| Compound | System | Functional | Remark | Result |
|---|---|---|---|---|
| Ni(CH₂CHCH₂)* on NiSi₂(111) (Si-terminated) with 15.6 Ni per nm² pre-adsorbed | periodic surface cell of 1.15 square nanometres | optB88-vdW//rev-vdW-DF2 | the same calculation in rev-vdW-DF2 missed its lab check on clean surfaces | formation energy (against Ni(s), CH4(g) and H2(g)) 2.41 eV; change in adsorption energy from the clean surface (positive if weaker) 0.75 eV |
| TiN(100) with 3 F substituted for each N at 1.4 per nm², from the bare surface | recoil ejection of F from the surface, momentum imparted along the outward normal to F lying 2.01 Å below the uppermost atom and held to the surface by 5 F-Ti bonds, 0.71 nm² surface cell at 0 K | r2SCAN | - | mean length of its F-Ti bonds to the surface (before the kick) 2.29 Å; Bader charge of the kicked F (before the kick) -0.86 e; mean Bader charge of the Ti bonded to it (before the kick) 1.83 e |